Computed values

When the reaction Hf(NMe2)4 → HfC8H24N4(H)* (in which the surface's O-H bond parts, with what it took from the surface in brackets; Hf(NMe2)4 = tetrakis(dimethylamido)hafnium) at a full inhibitor layer of trimethoxy(phenyl)silane (bound by SiPh(OMe)3 + H* → SiC8H11O2* + CH4O; 2.5 per nm²) on amorphous HfO$_2$ surface bearing 6.7 OH groups per nm² (1.19 nm² surface unit cell, gas-phase pressure of 10 Pa) is calculated with transition-state theory on rev-vdW-DF2//r2SCAN+rVV10 (remark: not checked against measurements; a surface atom is drawn up, over an unknown barrier; an unconfirmed saddle; one patch of a glass that a learned potential made; with estimated vibrations), the Arrhenius parameter E$_a$ for the rate constant from the adsorbed state at 250 °C is 1.63 eV, the log10 of the forward rate constant from the adsorbed state (s⁻¹) at 250 °C is -5.8 and the log10 of the one-way (forward) rate per site in s⁻¹ at 250 °C, with no reverse reaction is -17.4.
We ran PBE0-D3(BJ)//ωB97X-D3(BJ) on the gas-phase reaction e + Co(SiH$_3$)(CO)$_2$ → SiH$_3$⁺ + Co(CO)$_2$ + 2e (remark: not checked against measurements; the double hybrid and the other functionals disagree; a ground state's spin is unsure) and found that its thermochemical threshold E$_{th}$(0 K) is 10.14 eV.
We ran r²SCAN on an H on metal at an O vacancy holding one H (charge +1) in amorphous In-Ga-Zn oxide (In:Ga:Zn = 2:3:1) (remark: such values missed their lab check, which had only other elements; a learned potential made the glass; some sites include a lasting rearrangement of the glass) and found that its mean magnitude of the ²H quadrupolar coupling constant C_Q over 6 sites is 0.078 MHz, its magnitude of the ²H NQCC C_Q, lowest of 6 sites is 0.062 MHz, its max. absolute ²H QCC (C_Q, 6 sites) is 0.100 MHz and its ²H C_Q magnitude std. dev. (1σ, 6 sites) is 0.016 MHz.
When a freestanding 1.81-nm-thick (110)-oriented thin film of molybdenum disilicide (I4/mmm) (8 atomic planes, ordered array of 5.6 H adatoms per nm² on the upper surface) is calculated with r²SCAN (remark: this method missed its lab check on elements' work functions), the (Φ$_{top}$ + Φ$_{bottom}$)/2 is 4.82 eV.
We ran HSE06 on r2SCAN+rVV10 geometries on Al,Sc-codoped polar orthorhombic (Pca2_1) Hf$_{0.5}$Zr$_{0.5}$O$_2$ with Al on 6.25% and Sc on 6.25% of the cation sites and compensating vacancies on 3.12% of the O sites (fully relaxed, one Hf$_{14}$Zr$_{14}$Al$_2$Sc$_2$O$_{62}$ SQS, uniform switching through the tetragonal P4_2/nmc structure) (remark: a more distorted form of the stress-free polar phase is lower) and found that its computed band-gap energy (at the transition state) is 5.14 eV.
We ran r2SCAN+rVV10//rev-vdW-DF2 on the C(CHCH$_2$)CHCHCHCH ring adsorbed on Co(0001) (remark: the same calculation in rev-vdW-DF2 missed its lab check) and found that its reaction energy of formation from gaseous CH$_4$ and gaseous H$_2$ is 6.93 eV.
We ran optB88-vdW//rev-vdW-DF2 on the reaction CH3Cl* → CH3* + Cl* on Si/Ti-terminated C54-TiSi2(131) (axes a < b < c) (remark: the same calculation in rev-vdW-DF2 missed its lab check) and found that its E$_a$ from the adsorbed reactant is 0.50 eV and its apparent activation energy relative to the gas-phase reactant is -0.47 eV.
We ran r²SCAN on HfO$_2$ in the tetragonal P42/nmc phase with 6.25% titanium substitution on the cation sublattice (epitaxial constraint: polar phase (111), biaxial strain -1%, orientation of lowest energy for this phase, 1 SQS, Hf$_{30}$Ti$_2$O$_{64}$) (remark: not checked against measurements; the tetragonal cell is distorted, and is tetragonal only on average) and found that its shortest pseudocubic lattice parameter is 5.061 angstrom, its length of the middle pseudocubic axis is 5.065 angstrom and its pseudocubic long-axis length is 5.218 angstrom.
We ran r²SCAN on tungsten disilicide (I4/mmm) (C11b, [110](001) shear, all other σ$_{ij}$ = 0) and found that its lowest phonon frequency at 24.5% shear strain (small-supercell wavevectors, translational modes excluded, negative if imaginary) is -0.47 THz.
We ran PBEsol on Ca/Ta co-substituted AlN in the layered hexagonal phase, kept flat, with cation-site fractions of 33.3% and 16.7%, respectively (fully relaxed Al$_{24}$Ca$_{16}$Ta$_8$N$_{48}$ supercell, one special quasi-random structure) (remark: not checked against measurements) and found that its lattice parameter a is 3.641 angstrom and its c-axis length is 4.359 angstrom.
When one Co atom on defect-free freestanding single-layer 1T-PtSe$_2$ is calculated with rev-vdW-DF2 on r2SCAN+rVV10 geometries (remark: not checked against measurements), the activation energy for penetration of the sheet from the site where it lands is 0.72 eV and the trans-sheet penetration energy barrier measured from the deepest adsorption or binding site is 0.95 eV.
When tetragonal (P42/nmc) HfO2 with N on 3.12% of the anion sites and F on 3.12% of the anion sites (Hf$_{32}$O$_{60}$N$_2$F$_2$ cell at its equilibrium lattice parameters) is calculated with HSE06 (remark: not checked against measurements; the tetragonal cell is distorted, and is tetragonal only on average), the average high-frequency dielectric constant ε$_∞$ is 4.44.